Formula & Symmetry & Case & Theory & Remark & Result \\
\hline
O-site H (H_O) in a low-density amorphous InGaZnO4 model (5.53 g/cm³) & - & electron chemical potential at the CBM, 24 sampled sites that can bind excess electrons & DD-PBE0 & a learned potential made the glass; not checked against measurements & percentage of sites favoring the +1 charge state energetically 58 %; percentage of sites favoring the -1 charge state energetically 42 % \\
gas-phase reaction e + B(OH2) → H2O⁺ + B + 2e & - & - & B2GP-PLYP-D3(BJ)//ωB97X-D3(BJ) & not checked against measurements; the neutral has a lower form & thermochemical threshold at 0 K 12.65 eV \\
PBr + Br⁻ channel of DEA to gaseous PBr2 & - & - & ωB97M-V//ωB97X-D3(BJ) & not checked against measurements & thermochemical threshold at 0 K -0.57 eV \\
bare (101) surface of anatase TiO2 & - & ordered monolayer of the phosphonic acid C4H11O3P (R-PO(OH)2 → RPO3H* + H*, R = butyl, H* on a surface anion), coverage 3.45 molecules nm⁻², 2 per surface cell & rev-vdW-DF2 & this kind of calculation missed its lab check; such tilts were far too large & average chain tilt angle with respect to the surface normal 55.5 degrees \\
amorphous In-Ga-Zn oxide (In:Ga:Zn = 4:2:3) & - & O atom (bonded to 3 In and 1 Zn; 2.97 Å from the defect) at an O vacancy holding one H (charge -1; as H on metal; the missing O was bonded to 1 In, 1 Ga and 1 Zn; nearest metals Ga at 1.4 Å, In at 1.8 Å, Zn at 2.2 Å, In at 3.2 Å and Zn at 3.3 Å) & HSE06 on r2SCAN geometries & such values missed their lab check; a learned potential made the glass; it may ionize in a larger cell; metals trap two of the electrons, and in HSE06 such forms are almost never as stable as charge +1 & electric quadrupole coupling constant C_Q of the O-17 nucleus 1.57 MHz \\
4H-silicon carbide & P63mc & substitutional Nb impurity at the C site (Nb_C), 4H, C(k) site, q = +2, 1 unpaired electron, off-center Nb, phonon-carrier scattering neglected, directionally averaged & r2SCAN + T-matrix and Boltzmann transport & this method missed its lab check on dopants that give free carriers; the defect's scattering is probably a little low; leaves out scattering by the defect's spin or reorientation; rough, as it's largely extrapolated to long waves & phonon heat conductivity for 1 × 10²¹ defects per cubic centimeter at room temperature 50.2 W m⁻¹ K⁻¹ \\
silicon & - & C–As defect pair (C_i–As_Si), charge +1, C1 symmetry, local vibrational mode: the 2nd highest of 2, mainly a stretch of Si-C & r2SCAN meta-GGA & - & ν_harm 918 cm-1; harmonic mode frequency ω (64-site supercell, Brillouin zone sampled at one point) 922 cm-1; harmonic vibrational wavenumber after ¹²C → ¹³C isotopic substitution of the defect's C 892 cm-1; harmonic frequency with one ²⁸Si atom 1.74 Å from the defect's C replaced by ³⁰Si 911 cm-1 \\
GeO2-on-germanium system with (110) substrate orientation & - & Ge atom (bonded to 4 O at 1.72 to 1.74 Å; 5.6 Å into the amorphous GeO2 from the interface) in a stack & HSE06 hybrid DFT & one small model of the interface & q_Ge (IAO, ground state) 1.69 e \\